compound; space group; case; method; result
La2H5; I4_1/amd; -; r2SCAN; "unit-cell parameter a 5.591 angstrom; unit cell dimension c 11.337 angstrom"
Cl substituting for Co at the Σ9 (221)[1-10] symmetric tilt grain boundary in fluorite CoSi2; -; solute at its minimum-energy site, area per solute 1.27 nm²; r2SCAN; "shortest Cl-Si distance from the solute 2.32 angstrom; shortest Cl-Co distance from the solute 3.03 angstrom; Cl solute charge from Bader analysis -0.88 e; Cl solute Voronoi volume 16.5 Å^3"